* SrPt<sub>2</sub>In<sub>2</sub> (space group C2/m, #12): r2SCAN EFG tensor eigenvalue V<sub>zz</sub> for Pt 25.2 ×10²¹ V/m², η<sub>Q</sub>(Pt) 0.14
* La<sub>8</sub>PtAu<sub>2</sub> (space group C2/m, #12): r2SCAN EFG tensor eigenvalue V<sub>zz</sub> for Pt -9.54 ×10²¹ V/m², η<sub>Q</sub>(Pt) 0.75, EFG tensor eigenvalue V<sub>zz</sub> for Au 23.3 ×10²¹ V/m², η<sub>Q</sub>(Au) 0.37, unsigned quadrupole coupling constant (QCC) of Au 308 MHz, Au NQR frequency ν<sub>NQR</sub> (highest line) 157 MHz
* VPt<sub>2</sub>Al<sub>4</sub> (space group R-3m, #166): r2SCAN EFG tensor eigenvalue V<sub>zz</sub> for Pt 3.45 ×10²¹ V/m², η<sub>Q</sub>(Pt) 0.00
* Er<sub>2</sub>Au<sub>2</sub>In (space group P4/mbm, #127): r2SCAN EFG tensor eigenvalue V<sub>zz</sub> for Au 18.3 ×10²¹ V/m², η<sub>Q</sub>(Au) 0.78, unsigned quadrupole coupling constant (QCC) of Au 243 MHz, Au NQR frequency ν<sub>NQR</sub> (highest line) 133 MHz
* OsAsTe (space group P2<sub>1</sub>/c, #14): r2SCAN EFG tensor eigenvalue V<sub>zz</sub> for Os 11.6 ×10²¹ V/m², η<sub>Q</sub>(Os) 0.69, unsigned quadrupole coupling constant (QCC) of Os 242 MHz, Os NQR frequency ν<sub>NQR</sub> (highest line) 130 MHz
* K<sub>2</sub>HgHCl<sub>5</sub> (space group Cmc2<sub>1</sub>, #36): r2SCAN+rVV10 EFG tensor eigenvalue V<sub>zz</sub> for Hg -34.7 ×10²¹ V/m², η<sub>Q</sub>(Hg) 0.20, unsigned quadrupole coupling constant (QCC) of Hg 325 MHz, Hg NQR frequency ν<sub>NQR</sub> (highest line) 164 MHz
* Pd<sub>9</sub>PtBi<sub>2</sub> (space group P4/mmm, #123): r2SCAN EFG tensor eigenvalue V<sub>zz</sub> for Pt -11.2 ×10²¹ V/m², η<sub>Q</sub>(Pt) 0.00
* IrCuGa3 (space group C2/m): r2SCAN EFG tensor eigenvalue V<sub>zz</sub> for Ir 6.05 ×10²¹ V/m², η<sub>Q</sub>(Ir) 0.04, unsigned quadrupole coupling constant (QCC) of Ir 119 MHz, Ir NQR frequency ν<sub>NQR</sub> (highest line) 59.7 MHz
* Au6SiBi2 (space group Fm-3m): r2SCAN EFG tensor eigenvalue V<sub>zz</sub> for Au -9.53 ×10²¹ V/m², η<sub>Q</sub>(Au) 0.00, unsigned quadrupole coupling constant (QCC) of Au 126 MHz, Au NQR frequency ν<sub>NQR</sub> (highest line) 63.0 MHz
* Mg<sub>4</sub>IrPt<sub>2</sub> (space group R-3m, #166): r2SCAN EFG tensor eigenvalue V<sub>zz</sub> for Ir -2.59 ×10²¹ V/m², η<sub>Q</sub>(Ir) 0.00, unsigned quadrupole coupling constant (QCC) of Ir 51.2 MHz, Ir NQR frequency ν<sub>NQR</sub> (highest line) 25.6 MHz, EFG tensor eigenvalue V<sub>zz</sub> for Pt 11.4 ×10²¹ V/m², η<sub>Q</sub>(Pt) 0.00
* NbRh<sub>2</sub>Au (space group Pmmn, #59): r2SCAN EFG tensor eigenvalue V<sub>zz</sub> for Au 6.15 ×10²¹ V/m², η<sub>Q</sub>(Au) 0.67, unsigned quadrupole coupling constant (QCC) of Au 81.3 MHz, Au NQR frequency ν<sub>NQR</sub> (highest line) 43.6 MHz
* Cs<sub>4</sub>Os<sub>2</sub>OCl<sub>10</sub> (space group Pbca, #61): r2SCAN+rVV10 EFG tensor eigenvalue V<sub>zz</sub> for Os 10.5 ×10²¹ V/m², η<sub>Q</sub>(Os) 0.29, unsigned quadrupole coupling constant (QCC) of Os 218 MHz, Os NQR frequency ν<sub>NQR</sub> (highest line) 111 MHz, EFG tensor eigenvalue V<sub>zz</sub> for O -0.23 ×10²¹ V/m², η<sub>Q</sub>(O) 0.95
* AgAuF2 (space group R-3m): r2SCAN EFG tensor eigenvalue V<sub>zz</sub> for Au -9.24 ×10²¹ V/m², η<sub>Q</sub>(Au) 0.00, unsigned quadrupole coupling constant (QCC) of Au 122 MHz, Au NQR frequency ν<sub>NQR</sub> (highest line) 61.1 MHz
* SrPtSi<sub>2</sub> (space group R-3m, #166): r2SCAN EFG tensor eigenvalue V<sub>zz</sub> for Pt 22.2 ×10²¹ V/m², η<sub>Q</sub>(Pt) 0.00
* Sr<sub>2</sub>AuZn<sub>4</sub>Si<sub>3</sub> (space group P-4m2, #115): r2SCAN EFG tensor eigenvalue V<sub>zz</sub> for Au -9.66 ×10²¹ V/m², η<sub>Q</sub>(Au) 0.00
* CaNiIrSi<sub>2</sub> (space group I-4m2, #119): r2SCAN EFG tensor eigenvalue V<sub>zz</sub> for Ir -8.40 ×10²¹ V/m², η<sub>Q</sub>(Ir) 0.02, unsigned quadrupole coupling constant (QCC) of Ir 166 MHz, Ir NQR frequency ν<sub>NQR</sub> (highest line) 82.9 MHz
* Cr2IrB2 (space group Immm): r2SCAN EFG tensor eigenvalue V<sub>zz</sub> for Ir -17.1 ×10²¹ V/m², η<sub>Q</sub>(Ir) 0.72
* Pa2Ir6B (space group Fm-3m): r2SCAN EFG tensor eigenvalue V<sub>zz</sub> for Ir -11.9 ×10²¹ V/m², η<sub>Q</sub>(Ir) 0.00, unsigned quadrupole coupling constant (QCC) of Ir 234 MHz, Ir NQR frequency ν<sub>NQR</sub> (highest line) 117 MHz
* FePt2Cu (space group I4/mmm): r2SCAN EFG tensor eigenvalue V<sub>zz</sub> for Pt 9.68 ×10²¹ V/m², η<sub>Q</sub>(Pt) 0.00
* K<sub>2</sub>EuCuCl<sub>6</sub> (space group P-1, #2): r2SCAN+U+rVV10 EFG tensor eigenvalue V<sub>zz</sub> for K -0.88 ×10²¹ V/m², η<sub>Q</sub>(K) 0.12, unsigned quadrupole coupling constant (QCC) of K 1.28 MHz, K NQR frequency ν<sub>NQR</sub> (highest line) 0.644 MHz, EFG tensor eigenvalue V<sub>zz</sub> for Cu -6.83 ×10²¹ V/m², η<sub>Q</sub>(Cu) 0.16
* BaMgPtZn<sub>2</sub> (space group Imm2, #44): r2SCAN EFG tensor eigenvalue V<sub>zz</sub> for Pt -17.6 ×10²¹ V/m², η<sub>Q</sub>(Pt) 0.66
* Ca<sub>3</sub>Ni<sub>6</sub>PtC<sub>2</sub> (space group R-3m, #166): r2SCAN EFG tensor eigenvalue V<sub>zz</sub> for C 0.28 ×10²¹ V/m²
* Cu2AuAlSe4 (space group I-42m): r2SCAN EFG tensor eigenvalue V<sub>zz</sub> for Au 3.66 ×10²¹ V/m², η<sub>Q</sub>(Au) 0.00
* Pt<sub>2</sub>NiIn (space group P4/mmm, #123): r2SCAN EFG tensor eigenvalue V<sub>zz</sub> for Pt -13.4 ×10²¹ V/m², η<sub>Q</sub>(Pt) 0.84
* Y2Au4Ga5 (space group Fmmm): r2SCAN EFG tensor eigenvalue V<sub>zz</sub> for Au -8.23 ×10²¹ V/m², η<sub>Q</sub>(Au) 0.54, unsigned quadrupole coupling constant (QCC) of Au 109 MHz, Au NQR frequency ν<sub>NQR</sub> (highest line) 57.0 MHz
* Ca<sub>2</sub>CuAu<sub>2</sub> (space group Immm, #71): r2SCAN EFG tensor eigenvalue V<sub>zz</sub> for Au 29.9 ×10²¹ V/m², η<sub>Q</sub>(Au) 0.20, unsigned quadrupole coupling constant (QCC) of Au 395 MHz, Au NQR frequency ν<sub>NQR</sub> (highest line) 199 MHz
* Sc<sub>3</sub>Ni<sub>2</sub>IrSn<sub>3</sub> (space group P-62m, #189): r2SCAN EFG tensor eigenvalue V<sub>zz</sub> for Ir 26.0 ×10²¹ V/m², η<sub>Q</sub>(Ir) 0.00, unsigned quadrupole coupling constant (QCC) of Ir 512 MHz, Ir NQR frequency ν<sub>NQR</sub> (highest line) 256 MHz
* PtSi (space group P4/nmm): r2SCAN EFG tensor eigenvalue V<sub>zz</sub> for Pt -13.4 ×10²¹ V/m², η<sub>Q</sub>(Pt) 0.00
* NiIr2Zn8 (space group Immm): r2SCAN EFG tensor eigenvalue V<sub>zz</sub> for Ir 17.4 ×10²¹ V/m², η<sub>Q</sub>(Ir) 1
* Tl<sub>2</sub>CuHgBr<sub>5</sub> (space group Cmc2<sub>1</sub>, #36): r2SCAN+rVV10 EFG tensor eigenvalue V<sub>zz</sub> for Hg -8.63 ×10²¹ V/m², η<sub>Q</sub>(Hg) 0.58
* Hf5Ni2Pt (space group Ibam): r2SCAN EFG tensor eigenvalue V<sub>zz</sub> for Pt 19.2 ×10²¹ V/m², η<sub>Q</sub>(Pt) 0.82
* NaSn<sub>3</sub>SbTe<sub>5</sub> (space group R3m, #160): r2SCAN+rVV10 EFG tensor eigenvalue V<sub>zz</sub> for Sb 0.091 ×10²¹ V/m², η<sub>Q</sub>(Sb) 0.00